Calculated properties

4H-SiC in P63mc, Ni on Si's site, 4H polytype, hexagonal (h) Si site, charge -2, 2 unpaired electrons, no free-carrier scattering, 1e20 defects/cm³, averaged over directions | HSE06 (partly with r2SCAN force constants) + T-matrix and Boltzmann transport (remark: the same calculation in r2SCAN missed its lab check on dopants that give free carriers; the defect's scattering is probably a little low; leaves out scattering by the defect's spin or reorientation; from a small supercell, whose images affect the defect strongly) | lattice thermal conductivity at 300 K (with only the defect's force-constant change): 216 W/(m K)